Simulation summary

Q: What does r2SCAN give for Zr2TaRh [P4/mmm]?
A: The ε″ (interband, 0.5 eV) is 88, the ε″ (interband, 0.75 eV) is 67, the ε″ (interband, 1 eV) is 51, the ε″ (interband, 1.25 eV) is 38, the ε″ (interband, 1.5 eV) is 29 and the ε″ (interband, 2 eV) is 20.

Task: estimate the r2SCAN result for Hf4Pd [I4/mmm].
Answer: ε″ (interband, 0.5 eV) 67, ε″ (interband, 0.75 eV) 53, ε″ (interband, 1 eV) 44, ε″ (interband, 1.25 eV) 39, ε″ (interband, 1.5 eV) 24 and ε″ (interband, 2 eV) 20

Task: estimate the r2SCAN result for Sc4Mg3Pt [P4/mmm].
Answer: ε″ (interband, 0.5 eV) 66, ε″ (interband, 0.75 eV) 34, ε″ (interband, 1 eV) 24, ε″ (interband, 1.25 eV) 20, ε″ (interband, 1.5 eV) 18 and ε″ (interband, 2 eV) 13

Q: What does r2SCAN give for Y2Co3Al9 [Cmcm]?
A: The ε″ (interband, 0.5 eV) is 37, the ε″ (interband, 0.75 eV) is 17, the ε″ (interband, 1 eV) is 10, the ε″ (interband, 1.25 eV) is 15, the ε″ (interband, 1.5 eV) is 19 and the ε″ (interband, 2 eV) is 24.

Task: estimate the r2SCAN result for TiNiZnAl [F-43m].
Answer: ε″ (interband, 3 eV) 16 and ε″ (interband, 5 eV) 10

Task: estimate the r2SCAN result for Cu2MgMnS4 [I-42m].
Answer: ε″ (interband, 0.5 eV) 45, ε″ (interband, 0.75 eV) 20, ε″ (interband, 1 eV) 6.8, ε″ (interband, 1.25 eV) 2.9, ε″ (interband, 1.5 eV) 1.6 and ε″ (interband, 2 eV) 0.81

Q: What does r2SCAN give for RhPt2 [P-3m1]?
A: The ε″ (interband, 3 eV) is 13 and the ε″ (interband, 5 eV) is 4.4.

Task: estimate the r2SCAN result for Sc2IrPt3Ge4 [P-4m2].
Answer: ε″ (interband, 3 eV) 14 and ε″ (interband, 5 eV) 8.6

Task: estimate the r2SCAN result for Sc5BS4 [I4/m].
Answer: ε″ (interband, 3 eV) 5.7 and ε″ (interband, 5 eV) 6.3

Task: estimate the r2SCAN result for Nb6Mo5Ge [Immm].
Answer: ε″ (interband, 3 eV) 24 and ε″ (interband, 5 eV) 16

Task: estimate the r2SCAN result for YRh2In [P4/mmm].
Answer: ε″ (interband, 3 eV) 9.2 and ε″ (interband, 5 eV) 12

Q: What does r2SCAN give for VW7 [P4/mmm]?
A: The ε″ (interband, 0.5 eV) is 18, the ε″ (interband, 0.75 eV) is 23, the ε″ (interband, 1 eV) is 30, the ε″ (interband, 1.25 eV) is 32, the ε″ (interband, 1.5 eV) is 30 and the ε″ (interband, 2 eV) is 24.

Q: What does r2SCAN give for L21 DyAu2In?
A: The ε″ (interband, 3 eV) is 5.8 and the ε″ (interband, 5 eV) is 6.6.

Q: What does r2SCAN give for Mn2CrGa [P4/mmm]?
A: The ε″ (interband, 0.5 eV) is 36, the ε″ (interband, 0.75 eV) is 44, the ε″ (interband, 1 eV) is 27, the ε″ (interband, 1.25 eV) is 24, the ε″ (interband, 1.5 eV) is 20 and the ε″ (interband, 2 eV) is 15.

Task: estimate the r2SCAN result for Ag3GeS4 [I-42m].
Answer: ε″ (interband, 0.5 eV) 18, ε″ (interband, 0.75 eV) 9.6, ε″ (interband, 1 eV) 6.0, ε″ (interband, 1.25 eV) 1.7, ε″ (interband, 1.5 eV) 1.4 and ε″ (interband, 2 eV) 0.64

Task: estimate the r2SCAN result for CaNiGeSi [Cmcm].
Answer: ε″ (interband, 0.5 eV) 34, ε″ (interband, 0.75 eV) 25, ε″ (interband, 1 eV) 22, ε″ (interband, 1.25 eV) 15, ε″ (interband, 1.5 eV) 12 and ε″ (interband, 2 eV) 10